First-principles data

crystal & space group & case & theory & electronic density of states near the Fermi level (within about 0.4 eV) [states/eV per atom] \\
\hline
Y$_{8}$Ge$_{3}$SbTe$_{4}$ & R-3m & neutral tellurium-on-germanium antisite, calculated in a cell of 32 atoms & LDA & 0.283 \\